First-principles data

compound & symmetry & theory & formation energy from the elements [eV/atom] \\
\hline
rhombohedral Hf2NbN2 & R-3m, #166 & optB86b-vdW & -1.35 \\